DFT results

| compound | space group | system | theory | remark | result |
|---|---|---|---|---|---|
| MgHfNi4 | F-43m | - | optB86b-vdW | - | electronic DOS in a window of about ±0.2 eV centered on the Fermi energy 0.704 states/eV per atom |
| FeSb2O6 | P-31c | - | LDA | - | electronic DOS in a window of about ±0.4 eV centered on the Fermi energy 0.346 states/eV per atom; spin polarization P close to the Fermi level -83.12 %; maximum local spin moment 3.584 μ_B |
| tetragonal intermetallic HfRu6Sn | P4/mmm, tetragonal | - | r2SCAN | - | mean atomic volume 15.1 Å³ per atom |
| oxammite (C2H10N2O5) | - | +0.8% equibiaxial strain in (100) | rVV10 | - | electron effective mass 1.77 m_e |
| Ag2CuAlSe4 | I-4 | - | PET-MAD-S 1.6 (machine-learned potential) | - | mean atomic volume 23.8 Å³ per atom |
| GaAlS3 | Cmc21 | - | LDA | - | theoretical direct band gap 2.434 eV |
| monoclinic scandium gallium aluminum nitride ScGa2AlN4 | Pm, monoclinic | at p = 6 GPa | r2SCAN+rVV10 | - | electron effective mass 0.29 m_e |
| tetragonal intermetallic MnFe3Al4 | P4/mmm, tetragonal | - | optPBE-vdW | - | enthalpy of formation -0.33 eV per atom |
| hexagonal intermetallic Ti2CuAl3 | P63/mmc, hexagonal | - | r2SCAN | doubtful | mean atomic volume 15.1 Å³ per atom |
| Nb2Al | I4/mmm | - | PBEsol+DMFT | - | maximum dynamically screened moment of a d shell in the paramagnetic state 0.153 μ_B; instantaneous d-shell moment (maximum over sites) 1.748 μ_B; quasiparticle mass renormalisation 1.118 |
| hexagonal magnesium lutetium oxide Mg2Lu2O5 | P63/mmc, hexagonal | - | r2SCAN | - | density ρ 6.507 g/cc; mean nearest-neighbour (NN) spacing 2.035 Å; lattice constant a 3.501 Å; unit cell dimension c 23.02 Å; Lu-site bond distance averaged over the first neighbor shell 2.198 Å |
| triclinic C50H60N4S2 | P-1, triclinic | at p = 2 GPa | HSE06+D3(BJ) | doubtful: the cell isn't fully relaxed | theoretical direct band gap 1.206 eV |